Computed values

gaseous CoCl2(PMe3), name: dichloro(trimethylphosphine)cobalt
functional: binary-encounter-Bethe (BEB) theory on Hartree-Fock orbitals with an ωB97M-V threshold
remark: not checked against measurements; its ionization threshold is unsure; Hartree-Fock's electronic state may differ from DFT's
total electron-impact ionization cross section at the peak: 20.4 Å²
energy of the electron-impact ionisation cross-section maximum: 74 eV

Al3V in I4/mmm, Al on V's site paired with one V vacancy, D022 structure
functional: r²SCAN
remark: not checked against measurements; uses lower magnetic states in which it wasn't relaxed
migration volume in the basal plane: 9.0 Å^3
in-plane attempt frequency ν* (Vineyard), basal plane: 450 THz
absolute value of the imaginary vibrational frequency at the transition state for diffusion within the basal plane: 3.0 THz

amorphous In-Ga-Zn oxide (In:Ga:Zn = 1:4:1), Ga atom (bonded to 4 O; 3.65 Å from the defect) at an O vacancy holding one H (charge -1; as H on metal; the missing O was bonded to 1 In and 2 Ga; nearest metals Ga at 1.7 Å, In at 1.8 Å, Ga at 2.3 Å, Ga at 3.2 Å and Ga at 3.3 Å)
functional: r²SCAN
remark: such values missed their lab check; a learned potential made the glass; metals trap two of the electrons, and in HSE06 such forms are almost never as stable as charge +1
C_Q (e²qQ/h) of ⁷¹Ga: 21.5 MHz
asymmetry parameter of the nuclear quadrupole interaction: 0.08

bare amorphous InGaZnO₄ substrate, surface O atom (bonded to Ga, Zn and In, and to Al of the adsorbate; 1.9 Å below the adsorbate-free surface's top heavy atom) beside reacted AlMe3 (split into C2H6Al (on O and Zn) and CH3 (on In)), adsorption density 0.86 nm⁻²
functional: PBEsol ΔSCF on r²SCAN+rVV10 geometries
remark: its lab check passed, but had no case like this; one small patch, and a learned potential made the glass; other products may be lower
EB(O 1s) (adsorbate-free surface E_vac = 0, calibrated to one experimental line): 536.76 eV
O 1s binding energy shift relative to the substrate peak: 0.67 eV

gas-phase reaction Ru(EtCp)(dmpd) → Ru(dmpd) + EtCp, dmpd: 2,4-dimethylpentadienyl
functional: PBE0-D3(BJ)
r_min(Ru–C), leaving ligand, reactant: 2.184 Å
maximum Ru-C distance to the leaving ligand in the reactant: 2.214 Å
total Wiberg-Mayer bond index to the leaving ligand: 1.52
net charge on the dissociating ligand in the undissociated reactant from Bader analysis: -0.28 e
electronic dissociation energy to frozen fragments: 569 kJ/mol

Rh (metallic rhodium) in Fm3̄m, No. 225, I interstitial, in 1 bar HI + 1 bar H₂, provided no compound precipitates
functional: RPBE on rescaled r²SCAN geometries
remark: not checked against measurements; the small cell strains the interstitial, raising its energy
log₁₀ ceq (dissolved I atoms per host atom, T = 100 °C): -113.9
log₁₀ ceq (dissolved I atoms per host atom, T = 400 °C): -65.3
log₁₀ ceq (dissolved I atoms per host atom, T = 800 °C): -42.7

N adsorbed on the Ru(0001) surface with 1.9 preadsorbed EtCp ligands per nm², A = 1.59 nm²
functional: r²SCAN+rVV10//rev-vdW-DF2
remark: the same calculation in rev-vdW-DF2 missed its lab check on clean surfaces
formation energy with NH₃(g) and H₂(g) as reference states: -0.27 eV

Ti (titanium) in P6₃/mmc, No. 194, C interstitial, in 1 bar CH₄ + 1 bar H₂, provided no compound precipitates
functional: r²SCAN+rVV10 on rescaled r²SCAN geometries
remark: the same calculation in r2SCAN missed its lab check on heats of solution; beyond the dilute limit, so only a formal value
log₁₀ ceq (dissolved C atoms per host atom, T = 100 °C): 20.2
log₁₀ ceq (dissolved C atoms per host atom, T = 400 °C): 13.5
log₁₀ ceq (dissolved C atoms per host atom, T = 800 °C): 10.7

amorphous oxide of In and Ga in the atomic ratio 2:1, In atom (with a share of the trapped electrons; neighbours O at 2.05, 2.14, 2.18 and 2.20 Å; nearest metal In at 2.78 Å; 4.86 Å from the defect) at interstitial H (charge -1; as a hydroxyl; nearest metals Ga at 2.4 Å, In at 2.5 Å, Ga at 2.6 Å, In at 2.6 Å and In at 2.7 Å)
functional: LAK on r²SCAN geometries
remark: such values missed their lab check, which had only other elements; a learned potential made the glass; metals trap two of the electrons, and in HSE06 such forms are almost never as stable as charge +1
QCC C_Q for In-115: -130 MHz
asymmetry parameter of the nuclear quadrupole interaction: 0.75

SiH₃I on Si-terminated NiSi₂(111)
functional: r²SCAN+rVV10//rev-vdW-DF2
remark: the same calculation in rev-vdW-DF2 missed its lab check
energy of adsorption (negative = exothermic): -0.39 eV
formation energy E_f with respect to gaseous SiH₄, HI and H₂: -1.08 eV

c-elemental silicon, pair made of Au on a lattice site and the H interstitial, charge -1, spin 1/2, about C1 symmetry, nucleus: Au with 1 H at 1.62 Å and 4 Si at 2.39 to 2.45 Å, part of the defect, 2.45 Å from the atom with the most spin
functional: r²SCAN on HSE06 geometries
remark: transition-metal guests' couplings missed their lab check; the orbital term is left out, and may be large
¹⁹⁷Au isotropic hyperfine coupling constant: -26.5 MHz
¹⁹⁷Au anisotropic hyperfine coupling b (A∥ = a + 2b): 18.0 MHz

InAs (indium(III) arsenide) in F4̄3m, No. 216, Se_As at the ISF on the (111) plane, in the q = +1 charge state
functional: r²SCAN (VASP)
selenium Bader net charge at the nearest site to the fault plane: -0.8 e
minimum Se–In separation for the site nearest the fault plane: 2.771 Å
Se off-site displacement (site nearest the fault plane): 0.00 Å
Bader charge of Se far from the fault: -0.8 e
distance from Se to its nearest In neighbor in the bulk-like region far from the fault: 2.769 Å
off-center displacement of Se far from the fault: 0.00 Å

HBr/β-Ga₂O₃(010) (clean surface), molecularly adsorbed at 0.73 per nm²
functional: HSE06-D3//r²SCAN+rVV10
remark: not checked against measurements; the surface is metastable, as it has a lower form; at best metastable, as a reacted form is lower in r2SCAN+rVV10
adsorption energy, defined as E(adsorbate/surface) − E(surface) − E(free adsorbate): -0.73 eV

Pca2₁ ZrO₂ with 6.25% Ge on the cation sites, fully relaxed at zero stress, one Zr₃₀Ge₂O₆₄ special quasirandom structure, uniform switching path that exchanges the polar and spacer layers
functional: r²SCAN+rVV10
remark: not checked against measurements
switching barrier Eb: 14.4 meV per formula unit
energy of the switched state relative to the initial state, with the dopant sites unchanged: 0.0 meV per formula unit
half the switched polarization along c: 43.1 μC/cm²

monolayer of GeS isostructural with SnS, uniaxial strain ε = -2% (zigzag), other in-plane axis fixed, optimized from a polar initial guess
functional: LDA
remark: not checked against measurements
armchair 2D stress σac (positive = tensile): -0.68 N/m
2D normal stress along the zigzag axis (tension positive, compression negative): -1.27 N/m

Mo(NH₂)F₂* → MoF₂* + NH₂* on the Mo/N-terminated β-Mo₂N(001) surface
functional: r²SCAN+rVV10//rev-vdW-DF2
remark: this method puts whole depositions too far uphill
reaction energy at infinite separation of the adsorbed species: 0.36 eV

the aqueous half-reaction [Ru(OH)2(H2O)4]⁺ + H⁺ + e⁻ ⇌ [Ru(OH)(H2O)5]⁺
functional: ωB97M-V/SMD//B3LYP-D4 with no outer waters
remark: this method missed its lab check; the method's mean absolute error on like measurements is 0.49 V
standard reduction potential on the SHE scale: 0.12 V

the gas-phase reaction SiH2Cl2 → SiH2Cl + Cl
functional: a collision-limit estimate on PBE0-D3(BJ)
remark: not checked against measurements
maximum possible log10 k∞ at 200 °C, k∞ in s⁻¹: -32.5
maximum possible log10 k∞ at 300 °C, k∞ in s⁻¹: -23.9
maximum possible log10 k∞ at 400 °C, k∞ in s⁻¹: -17.8

baddeleyite-type hafnium dioxide, pair made of a Sr atom occupying a Hf lattice site and the H interstitial, total spin moment of 0 μB in the +1 charge state and 1 μB in the 0 charge state
functional: HSE06
remark: one charge is never the lowest (negative U); the host also self-traps holes; such energies were too low in their lab check
vertical photoionisation energy for hole release from charge state +1: 5.28 eV

amorphous Al2O3 with 7.2 OH per nm², surface O atom (bonded to Al, and to Mo of the adsorbate; 2.1 Å below the adsorbate-free surface's top heavy atom) beside intact adsorbed MoF6, coverage 0.90 per nm²
functional: PBEsol ΔSCF on r²SCAN+rVV10 geometries
remark: its lab check passed, but had no case like this; one small patch, and a learned potential made the glass; the surface is metastable, as it has a lower form; includes a rearrangement of the slab; at best metastable, as a reacted form is lower; a bond of the surface opens
EB(O 1s) (adsorbate-free surface E_vac = 0, calibrated to one experimental line): 536.65 eV
O 1s binding energy shift relative to the substrate peak: 0.61 eV

Si-rich antiphase boundary on (0 0 1) with displacement vector 1/3[0 0 -1] in C11b MoSi2
functional: r²SCAN
remark: not checked against measurements
APBE at the chemical potential of elemental Si: 2.625 J m⁻²

e + YBr → Y+ + Br- + e (ion-pair production, gas phase)
functional: CCSD(T)//ωB97X-D3(BJ)
remark: not checked against measurements; a ground state's spin is unsure
thermochemical threshold at 0 K: 7.43 eV

Sr substituting for Zn at the 180° domain wall on (213̄0) in wurtzite ZnO, kinked IDB*, kink spacing 2½ cells, migrating by kink motion, charge state 0, one defect per 89 Å² of wall
functional: r²SCAN+rVV10
minimum Sr bond length at the lowest-energy domain-wall site: 2.31 Å
Sr Bader charge at the energetically favoured wall site: 1.55 e
shortest Sr bond length in the preferred domain: 2.31 Å
Bader charge on Sr in the energetically favoured domain: 1.55 e

Σ19 CSL symmetric tilt boundary on (116) with misorientation axis [11̄0] in body-centred cubic Mo
functional: RPBE
remark: not checked against measurements
work of separation of the interface: 4.00 J m⁻²